First-principles data

BaCaCrF7 [#13] by r²SCAN+U → stiffness matrix element C46 1.7 GPa
Au3IrY4 [#123] by DFT-r2SCAN → stiffness matrix element C11 142 GPa, stiffness matrix element C12 87.2 GPa, stiffness matrix element C13 82.2 GPa, stiffness matrix element C33 140 GPa, stiffness matrix element C44 37.8 GPa, stiffness matrix element C66 37.1 GPa
Fe4AlGe [Pmc21] by DFT-r2SCAN → stiffness matrix element C11 223 GPa, stiffness matrix element C12 129 GPa, stiffness matrix element C13 97.0 GPa, stiffness matrix element C22 291 GPa, stiffness matrix element C23 45.1 GPa, stiffness matrix element C33 294 GPa
CrPSSe3 [#12] by r²SCAN+rVV10 → stiffness matrix element C11 110 GPa, stiffness matrix element C12 32.5 GPa, stiffness matrix element C13 13.5 GPa, stiffness matrix element C22 73.6 GPa, stiffness matrix element C23 11.3 GPa, stiffness matrix element C33 25.9 GPa